HSE06-D3(BJ)//r2SCAN+rVV10 run on amorphous HfO2 with 6.7 OH per nm², tetrakis(dimethylamido)hafnium adsorbed on a full inhibitor layer of CF3C2H4SH (bound by CF3C2H4SH + OH* → C3H4SF3* + H2O; 3.3 per nm²), less one molecule per cell,, 1.19 nm² cell (remark: not checked against measurements; one patch of a glass that a learned potential made) finished: molecular E_ads, negative for exothermic adsorption = -0.84 eV
r2SCAN+rVV10 run on Ru (0001), bare, bis(ethylcyclopentadienyl)ruthenium adsorbed on a full inhibitor layer of 1-hexene (bound by BuCHCH2 → C6H11* + ½ H2; 4.4 per nm²), less one molecule per cell,, slab cell with a surface area of 1.57 nm² (remark: not checked against measurements) finished: molecular E_ads, negative for exothermic adsorption = -1.00 eV